According to rev-vdW-DF2, substitutional Sc at the Mo site 4.6 Å below the Si-terminated (10-11) surface of hexagonal MoSi2 (remark: this method missed its lab check on pure metals) has a substitution energy (Sc taken from solid Sc, Mo returned to solid Mo) of 0.37 eV.